Calculated properties

PBEsol on HSE06 geometries predicts that the point defect F_O in hafnon (hafnium(IV) silicate) (charge 0, spin 1/2, about Cs symmetry, nucleus: O with 1 Si at 1.61 Å and 2 Hf at 2.17 Å, 1.61 Å from the atom with the most spin) (remark: this charge is never the stable one) has an isotropic ¹⁷O hyperfine coupling a of -66.2 MHz, an axial ¹⁷O hyperfine coupling b (A∥ = a + 2b) of -8.66 MHz and a net spin on the atom (in its Voronoi cell) of 0.058 electrons.

RPBE//rev-vdW-DF2 gives OH/Ti5Si3(0001), Si/Ti-terminated surface (surface cell area 1.44 nm²) (remark: not checked against measurements; its magnetic state may differ from rev-vdW-DF2's) a mean formation energy per adsorbate (2.1 per nm², against H2O(g) and H2(g)) of -1.71 eV, a mean formation energy per adsorbate (4.2 per nm², against H2O(g) and H2(g)) of -1.29 eV and a mean formation energy per adsorbate (6.3 per nm², against H2O(g) and H2(g)) of -1.05 eV.

r2SCAN+rVV10 gives a surface Al atom (bonded to 3 O, and to F of the adsorbate; 0.2 Å above the adsorbate-free surface's top heavy atom) beside intact adsorbed octafluorocyclobutane on clean α-Al2O3(0001) surface (surface concentration Γ = 0.73 nm⁻²) a shortest bond length Al-O of 1.69 Å, a longest bond length Al-O of 1.70 Å and a bond length Al-F (to the adsorbate) of 2.06 Å.

LAK on r2SCAN geometries predicts that an O atom (bonded to 1 In and 2 Zn; to 1 In and 3 Zn without the defect; 2.96 Å from the defect) at an O vacancy (charge +2; the missing O was bonded to 1 In and 3 Zn; nearest metals Zn at 1.8 Å, Zn at 2.7 Å, In at 3.1 Å, Zn at 3.5 Å and Ga at 3.6 Å) in amorphous In-Ga-Zn oxide (In:Ga:Zn = 2:1:2) (remark: such values missed their lab check; a learned potential made the glass; includes a lasting rearrangement of the glass) has a quadrupole coupling C_Q of ¹⁷O of 4.10 MHz.

optB88-vdW//PBE0-D3(BJ) gives the gas-phase reaction Al(Me-amd)I2 → Al(CH3NC(CH3)NCH2)I2 + H (Me-amd: N,N'-dimethylacetamidinate) (remark: not checked against measurements) a reaction enthalpy at 298 K of 354.1 kJ/mol.

PBEsol on rescaled r2SCAN geometries predicts that a free-standing 1.08 nm thick (010) film of PtSi [Pnma] (6 atomic layers) has a density of states at the Fermi level of 0.355 states/(eV atom).

r2SCAN with semicore states gives the 24 Zn atoms in amorphous In-Ga-Zn-O (In:Ga:Zn = 3:1:2) (non-defective cell, melt-quench realization 6) (remark: such values missed their lab check; a learned potential made the glass) a mean size of the quadrupole coupling C_Q of ⁶⁷Zn (over all) of 18.7 MHz, a mean size of the quadrupole coupling C_Q of ⁶⁷Zn (over the 15 bonded to 4 O) of 21.2 MHz and a mean size of the quadrupole coupling C_Q of ⁶⁷Zn (over the 7 bonded to 5 O) of 14.4 MHz.

PBEsol predicts that Ru at the Σ17 (530)[001] symmetric tilt grain boundary in bcc Mo (one solute atom per 0.87 nm²) (remark: only its sign in r2SCAN was checked against measurements) has a Rice-Wang change in the work of separation per solute atom (negative if embrittling) (solute at its most stable site on either fracture surface) of 0.20 eV.